DFT results

1. Co₆HfSi₆Zr₂ in C2/m, monoclinic, +1.6% biaxial strain in (001), no Poisson relaxation: PBEsol electronic density of states near the Fermi level (within about 0.4 eV) 0.611 states/eV per atom, energy difference ΔE with respect to the unstrained lattice 9.578 meV per atom, mean biaxial stress (tension positive) 7.057 GPa
2. cubic BaTiO3 in Pm-3m, -1.5% biaxial strain in the (001) plane: GW (G0W0@PBE) computed lowest direct band-gap energy E_dir 3.209 eV [experiment: unstrained BaTiO3 (Pm-3m): band gap 3.41 eV (thermal gap from high-temperature equilibrium conductivity (above 600 C), conductivity minimum vs PO2)]